[HISS] Ga dangling bond (two As and one O neighbours) near the interface of Al2O3 on Ga-terminated GaAs(001), 0.5 Å into the GaAs from interface 2, the lower cation-terminated (001) face of GaAs against Al2O3, total charge +1, reaction: Ga-H + H on an anion → bare Ga + H2 (remark: one path at one site in one model; not checked against measurements): reactant-state energy relative to the separated neutral dangling bond, H2 gas molecule and hole at the top of the GaAs valence band = -1.71 eV, ΔE of the transition state vs. lone neutral DB, free H2 and one hole at E_VBM(GaAs) = -0.69 eV, EFS relative to isolated DB⁰ + H2(g) + h⁺ at the GaAs VBM = -0.95 eV
[PBEsol + Boltzmann transport with a constant relaxation time] Rh3La2Si5 in Ibam, orthorhombic, r2SCAN structure, axes c < a < b (remark: the same calculation in r2SCAN missed its lab check on Hall coefficients for a constant mean free path): 295 K ordinary Hall coeff. (low field, B along a, − for electrons, + for holes) = -2.58 ×10⁻¹⁰ m³/C, ordinary Hall coefficient for B ∥ b and ωcτ ≪ 1 at 295 K (RH < 0 for electrons) = -1.75 ×10⁻¹⁰ m³/C, low-field ordinary RH (295 K, H ∥ c) = -0.039 ×10⁻¹⁰ m³/C, ordinary Hall coefficient R0 in the weak-field limit at 295 K, averaged over directions (negative for electron-like carriers) = -1.46 ×10⁻¹⁰ m³/C
[ωB97X-D3(BJ)] gaseous AlCl(NH3), name: amminechloroaluminium: zero-point energy correction = 1.063 eV, lowest harmonic vibrational wavenumber = 85 1/cm, highest normal-mode frequency (harmonic) = 3614 1/cm
[RPBE on rescaled r²SCAN geometries] Rh in Fm-3m, cubic, freestanding (111) thin film (t = 1.32 nm), 6 atomic layers, 300 K, current along [1-21] (remark: not checked against measurements; functionals differ widely on its moments): ballistic electrical conductance per unit width with a rigid -0.2 eV shift of the Fermi level = 33.5 G₀/nm, ballistic electrical conductance per unit width with a rigid -0.1 eV shift of the Fermi level = 33.0 G₀/nm, ballistic electrical conductance per unit width with a rigid +0.1 eV shift of the Fermi level = 29.2 G₀/nm, ballistic electrical conductance per unit width with a rigid +0.2 eV shift of the Fermi level = 29.4 G₀/nm
[PBEsol ΔSCF on r²SCAN+rVV10 geometries] bare amorphous InGaZnO4 substrate, Cl atom (bonded to Si, and to In of the surface) of intact adsorbed Si2Cl6, coverage 0.86 per nm² (remark: not checked against measurements; one small patch, and a learned potential made the glass; at best metastable, as a reacted form is lower): ΔBE(Cl 2p3/2) vs. Cl bonded to Si in Si2Cl6(g) = -0.75 eV
[r²SCAN with HSE06 band edges] rutile MgF2 in P42/mnm, tetragonal, O_i (remark: a lower state may be missing; a charge may not be stable; the carriers may be the host's own): most positive thermodynamically stable charge state = 2 e
[HSE06 on r²SCAN+rVV10 geometries] Y_Hf–V_O pair at the 180° (010) DW in polar o-phase HfO2 (Pca2_1), with the tetragonal pattern reversed and the polar layers in register, which is locally Pbca, charge +1, defect at (0, 0, 0) and (-0.25, -0.25, -0.25) of the non-polar parent's cell, 3-fold O site, one defect per 53 Å² of wall (remark: not checked against measurements; uncorrected for its images' field, which can attract the wall): defect–domain-wall binding energy (positive = attractive) = -0.012 eV, unsigned energy difference of the defect between the two domains = 0.661 eV
[ωB97M-V//ωB97X-D3(BJ)] the gas-phase dissociation RhCl2Br⁺ → RhClBr + Cl⁺ (remark: not checked against measurements; a ground state's spin is unsure): dissociation energy D_0 = 5.01 eV
[scalar-relativistic PBE0] free pair of neutral beryllium and indium atoms, lowest electronic state found, relative to the separate atoms (remark: not checked against measurements): E_int at R = 0.4 Å = 793.7 eV, E_int at R = 0.45 Å = 583.4 eV, E_int at R = 0.5 Å = 441.9 eV, E_int at R = 0.6 Å = 266.5 eV, E_int at R = 0.7 Å = 160.9 eV, E_int at R = 0.8 Å = 98.51 eV
[harmonic transition-state theory on optB88-vdW//rev-vdW-DF2] bond cleavage in MoO2Br* yielding MoO2* and Br* on the Mo/N-terminated (001) facet of β-phase Mo2N (remark: the same calculation in rev-vdW-DF2 missed its lab check on barriers; the barrier may be too low, as DFT didn't follow the whole path): lg(k_fwd/s⁻¹) at 200 °C = 6.6, lg(k_fwd/s⁻¹) at 300 °C = 7.6, lg(k_fwd/s⁻¹) at 400 °C = 8.4, log10 of the reverse rate coefficient in s⁻¹ per surface site at 300 °C, for unit coverages of the reacting species = 2.3
[r2SCAN] threefold-coordinated Ge atom bonded to two Ge and one O, close to the GeO2/Ge(001) interface, 0.9 Å into the Ge from interface 1, total charge +1, reaction: Ge-H + H in a bond of the channel → bare Ge + H2 (remark: one path at one site in one model; more than one step, with one saddle converged; not checked against measurements): forward activation energy = 1.24 eV, reverse reaction barrier = 1.18 eV
[PBEsol] vacancy-compensated antipolar Pbca-Hf0.5Zr0.5O2 (6.25 cation% La, 6.25 cation% Y, 3.12% of O sites vacant), stress-free, one quasi-random Hf14Zr14La2Y2O62 cell (remark: not checked against measurements): ΔE relative to the polar Pca2_1 phase = 0.8 meV per formula unit